First-principles data

1. NbW₂MoSe₈ in P3m1, no. 156, In(W) (site 2 of 2), 1/8 substitution: r2SCAN+D3(BJ) density of states within about 0.4 eV of the Fermi level 0.343 states/eV per atom
2. Ba₃Al₂Si₂ in Immm, no. 71, v(Al)⁰, 35 atoms/cell: DFT-PBEsol density of states within about 0.4 eV of the Fermi level 0.561 states/eV per atom
3. SnSi₃CGe₃ in Pmm2, no. 25: DFT-PBEsol density of states within about 0.4 eV of the Fermi level 0.187 states/eV per atom
4. GeSi₂C₂Sn in P3m1, no. 156, Sb(Ge), 1/9 substitution: DFT-r2SCAN density of states within about 0.4 eV of the Fermi level 0.111 states/eV per atom